{"compound": "HgIn2S4", "space_group": "I-4", "experiment": "HgIn2S4 (spinel, Fd-3m): density 5.815 g/cm³ (X-ray density)", "method": "r²SCAN", "density [g/cm³]": 5.05, "energy above competing phases [meV/atom]": 40, "cohesive energy [eV/atom]": 3.04}
{"compound": "O21Sc16", "space_group": "P-1", "system": "spin-paired calculation", "method": "r²SCAN", "density [g/cm³]": 3.68, "cohesive energy [eV/atom]": 6.96}
{"compound": "Ga5OsZr3", "space_group": "P-62m", "method": "GGA-PBEsol", "density [g/cm³]": 8.75, "states at Fermi level [per eV per atom]": 0.27}
{"compound": "K2VO2F3", "space_group": "Pnma", "method": "r²SCAN+rVV10", "density [g/cm³]": 3.19, "energy above competing phases [meV/atom]": -51, "cohesive energy [eV/atom]": 4.85}
{"compound": "BrTe2Tl5", "space_group": "I4/mcm", "method": "r²SCAN", "density [g/cm³]": 8.23, "energy above competing phases [meV/atom]": -9, "cohesive energy [eV/atom]": 2.56}
{"compound": "Ta7Ti", "space_group": "I4/mmm", "method": "r²SCAN", "density [g/cm³]": 15.19, "cohesive energy [eV/atom]": 7.52, "states at Fermi level [per eV per atom]": 1.35}
{"compound": "KBiF4", "space_group": "R-3m", "method": "r²SCAN", "density [g/cm³]": 5.25, "cohesive energy [eV/atom]": 3.87}
{"compound": "As4BeRh6", "space_group": "P-6m2", "method": "r²SCAN", "density [g/cm³]": 9.25, "energy above competing phases [meV/atom]": 94, "cohesive energy [eV/atom]": 4.83, "states at Fermi level [per eV per atom]": 0.42}
{"compound": "AgClS3Sb2", "space_group": "P2_1/m", "method": "r²SCAN+rVV10", "density [g/cm³]": 4.84, "cohesive energy [eV/atom]": 3.15}
{"compound": "AcAlGe2", "space_group": "P-3m1", "method": "r²SCAN", "density [g/cm³]": 6.72, "energy above competing phases [meV/atom]": 7, "cohesive energy [eV/atom]": 4.29, "states at Fermi level [per eV per atom]": 0.35}
{"compound": "RbNa5B6O12", "space_group": "C2", "method": "r²SCAN", "density [g/cm³]": 2.67, "energy above competing phases [meV/atom]": 28, "cohesive energy [eV/atom]": 5.63}
{"compound": "Cu2WSe4", "space_group": "I-42m", "method": "rev-vdW-DF2", "density [g/cm³]": 6.28, "energy above competing phases [meV/atom]": 21}